DFT results

## Cu3Au-type MnPd$_{3}$
PBEsol results
N(E) within ~0.2 eV of E$_{F}$: 1.054 states/eV per atom
average v$_{F}$: 3.090 10⁵ m/s
spin polarization near E$_{F}$: 1.83 %
largest local magnetic moment (spin contribution): 3.934 μB
expt.: MnPd3 (tetragonal, I4/mmm): ordered moment = 4.1 μB (for Mn, 77 K)

## tetragonal Mn2 Sc1 Si2 (I4/mmm), using the ErMn$_{2}$Si$_{2}$ cell parameters
LDA results
N(E) within ~0.2 eV of E$_{F}$: 0.618 states/eV per atom
spin polarization near E$_{F}$: 3.60 %
largest local magnetic moment (spin contribution): 1.678 μB

## TaRhNi4 (F-43m), +0.75% biaxial strain in the (001) plane
LDA results
N(E) within ~0.2 eV of E$_{F}$: 1.168 states/eV per atom

## hexagonal C1 Zn2 (P6$_{3}$/mmc)
HSE12+SOC results
N(E) within ~0.2 eV of E$_{F}$: 0.250 states/eV per atom

## YPd2Al3 (P6/mmm)
LDA results
N(E) within ~0.2 eV of E$_{F}$: 0.415 states/eV per atom

## monoclinic Al2 Ga1 Zn2 (P2/m), using the Mg$_{2}$GaAl$_{2}$ cell parameters
PBEsol results
N(E) within ~0.2 eV of E$_{F}$: 0.402 states/eV per atom
polarization-averaged intraband plasma energy: 10.37 eV
ρ × λ (directional average): 6.525 10⁻¹⁶ Ω m²

## orthorhombic B3 In2 P2 Sb3 (Imm2), using the In$_{2}$B$_{3}$As$_{2}$Sb$_{3}$ cell parameters
HSE06 results
N(E) within ~0.2 eV of E$_{F}$: 0.087 states/eV per atom

## rhombohedral Al4 Pt1 Si1 (R$\bar{3}$m)
HSE06 results
remark: doubtful: the k-mesh, or the interpolation on it, may be too coarse
N(E) within ~0.2 eV of E$_{F}$: 0.237 states/eV per atom

## cubic Au2 Cd1 Ti1 (Fm$\bar{3}$m)
v2-sregTM results
N(E) within ~0.2 eV of E$_{F}$: 0.565 states/eV per atom
average v$_{F}$: 4.710 10⁵ m/s

## tetragonal Fe2 Mn1 Ni3 (P4/mmm)
vdW-DF-C09 results
N(E) within ~0.2 eV of E$_{F}$: 1.022 states/eV per atom
spin polarization near E$_{F}$: -64.61 %
largest local magnetic moment (spin contribution): 3.249 μB

## SnVTe4 (P-6m2)
r²SCAN+rVV10 results
N(E) within ~0.2 eV of E$_{F}$: 0.413 states/eV per atom
spin polarization near E$_{F}$: 15.29 %
largest local magnetic moment (spin contribution): 1.362 μB

## tetragonal Al1 Ba1 Pd1 Si2 (I4mm)
PBEsol results
N(E) within ~0.2 eV of E$_{F}$: 0.323 states/eV per atom
VRH shear modulus G: 45.04 GPa
Hill-averaged Young's modulus: 114.2 GPa
elastic tensor component C$_{11}$: 143.9 GPa
elastic tensor component C$_{12}$: 37.52 GPa
elastic tensor component C$_{13}$: 59.88 GPa

## SrMn2P2 (P-3m1)
MVS results
N(E) within ~0.2 eV of E$_{F}$: 0.703 states/eV per atom
spin polarization near E$_{F}$: -29.22 %
largest local magnetic moment (spin contribution): 2.801 μB

## hexagonal Ge1 Pt1 Zr1 (P$\bar{6}$2m)
r²SCAN results
N(E) within ~0.2 eV of E$_{F}$: 0.373 states/eV per atom

## ZnCd3S2Se2 (R3m)
PBEsol results
N(E) within ~0.2 eV of E$_{F}$: 0.190 states/eV per atom

## orthorhombic Nb2 Ta1 W3 (Amm2)
WC results
N(E) within ~0.2 eV of E$_{F}$: 0.671 states/eV per atom

## L12 PtPd3 (Pm-3m)
LDA results
N(E) within ~0.2 eV of E$_{F}$: 1.852 states/eV per atom
average v$_{F}$: 2.929 10⁵ m/s

## orthorhombic Ga3 Hf2 Zr1 (Cmmm), biaxially strained by +2.25% in the (001) plane
r²SCAN+SOC results
N(E) within ~0.2 eV of E$_{F}$: 0.650 states/eV per atom
total energy per atom referenced to zero strain: 10.20 meV atom⁻¹
mean biaxial stress (tension positive): 3.884 GPa

## ZrV4W (F-43m), at 9 GPa
HSE06 results
N(E) within ~0.2 eV of E$_{F}$: 1.025 states/eV per atom

## orthorhombic ordered Sn$_{0.5}$Ge$_{2.5}$C (Cmm2)
HSE12s results
N(E) within ~0.2 eV of E$_{F}$: 0.065 states/eV per atom

## tetragonal Cu2 Ru1 Zr1 (P4/mmm)
PBEsol results
N(E) within ~0.2 eV of E$_{F}$: 0.213 states/eV per atom
average v$_{F}$: 4.254 10⁵ m/s
VRH shear modulus G: 76.97 GPa
Hill-averaged Young's modulus: 202.2 GPa
elastic tensor component C$_{11}$: 259.3 GPa
elastic tensor component C$_{12}$: 163.9 GPa

## hexagonal Ag1 Ga3 Sr2 (P$\bar{6}$m2)
LDA results
N(E) within ~0.2 eV of E$_{F}$: 0.627 states/eV per atom

## tetragonal Ag1 Ca2 Y1 (P4mm), using the Ca$_{2}$MgY cell parameters
r²SCAN results
N(E) within ~0.2 eV of E$_{F}$: 1.058 states/eV per atom
average v$_{F}$: 2.817 10⁵ m/s
polarization-averaged intraband plasma energy: 3.236 eV
ħω_p,ab: 2.965 eV
c-axis Drude plasma frequency: 3.721 eV
ρ × λ (directional average): 17.75 10⁻¹⁶ Ω m²

## CaFe2Al3 (P4/mmm)
HISS results
N(E) within ~0.2 eV of E$_{F}$: 0.205 states/eV per atom
spin polarization near E$_{F}$: 7.83 %
VRH shear modulus G: 54.88 GPa
Hill-averaged Young's modulus: 131.5 GPa
elastic tensor component C$_{11}$: 116.2 GPa
elastic tensor component C$_{12}$: 65.78 GPa